Calculated properties

Crystal & Case & Functional & Remark & Result \\
\hline
amorphous Ga2O3 & Ga atom (bonded to 4 O at 1.82 to 1.88 Å) (the 3rd highest in coupling of 3 such), defect-free, quenched sample 4 & r²SCAN & such values missed their lab check; a learned potential made the glass & ⁷¹Ga quadrupolar coupling constant C_Q -14.7 MHz; quadrupole asymmetry parameter η 0.22 \\
melt-quenched amorphous InGaZnO$_{4}$ (quench rate 270 K/ps) & Ga atom (bonded to 4 O; 3.80 Å from the defect) at interstitial H (charge -1; as a hydroxyl; nearest metals Zn at 2.6 Å, In at 2.6 Å, In at 2.7 Å, Ga at 3.0 Å and In at 3.4 Å) & HSE06 on r2SCAN geometries & such values missed their lab check; a learned potential made the glass; metals trap two of the electrons, and in HSE06 such forms are almost never as stable as charge +1 & ⁷¹Ga quadrupolar coupling constant C_Q -16.1 MHz \\
amorphous indium gallium zinc oxide with an atomic ratio of In:Ga:Zn = 2:2:1 & Ga atom (bonded to 4 O at 1.82 to 1.96 Å), non-defective cell, melt-quench realization 5 & HSE06 on r2SCAN geometries & such values missed their lab check; a learned potential made the glass & ⁷¹Ga quadrupolar coupling constant C_Q 15.6 MHz \\